Simulation summary

| compound | symmetry | theory | result |
|---|---|---|---|
| orthorhombic Ba₃Ag₂Zn₉ | Immm | r2SCAN meta-GGA | permittivity at 633 nm (ε1) -4.9; permittivity at 633 nm (ε2) 14 |
| tetragonal FeRh₂Ir | I4/mmm | r2SCAN meta-GGA | volume 13.5 Å³ per atom |
| MgRh2Se4 | Fd-3m | r2SCAN meta-GGA | bulk modulus 88 GPa |
| rhombohedral HfNb₂Cr₈Al | R3m | r2SCAN meta-GGA | mean Bader basin volume (Hf) 13.6 Å³; mean Bader basin volume (Nb) 14.9 Å³; mean Bader basin volume (Cr) 13.7 Å³; mean Bader basin volume (Al) 11.2 Å³ |